First-principles data

Task: estimate the r2SCAN+U result for La2MgNiO6 (R-3, rhombohedral).
Answer: lattice thermal conductivity along the a axis at 300 K from the Boltzmann transport equation with r2SCAN+U 2.73 W m-1 K-1, lattice contribution to the thermal conductivity along b at 300 K (Peierls–Boltzmann equation, r2SCAN with a Hubbard U correction) 2.73 W m-1 K-1, c-axis lattice thermal conductivity at 300 K from the Boltzmann transport equation with r2SCAN+U 3.43 W m-1 K-1, largest eigenvalue of κ_lat (r2SCAN+U, phonon BTE, T = 300 K) 3.43 W m-1 K-1, MFP above which phonons contribute half of κL at 300 K from the Boltzmann transport equation with r²SCAN+U 3.7 nm and directionally averaged isotopically pure lattice thermal conductivity κ_lat at 300 K from the Boltzmann transport equation with r²SCAN+U 3.00 W m-1 K-1

Q: What does r2SCAN+U give for VSiO3 (C2/c, monoclinic) (remark: without scattering by spins)?
A: The lattice thermal conductivity along the a axis at 300 K from the Boltzmann transport equation with r2SCAN+U is 18.20 W m-1 K-1, the lattice contribution to the thermal conductivity along b at 300 K (Peierls–Boltzmann equation, r2SCAN with a Hubbard U correction) is 16.81 W m-1 K-1, the c-axis lattice thermal conductivity at 300 K from the Boltzmann transport equation with r2SCAN+U is 23.83 W m-1 K-1, the largest eigenvalue of κ_lat (r2SCAN+U, phonon BTE, T = 300 K) is 25.97 W m-1 K-1 and the directionally averaged isotopically pure lattice thermal conductivity κ_lat at 300 K from the Boltzmann transport equation with r²SCAN+U is 20.05 W m-1 K-1.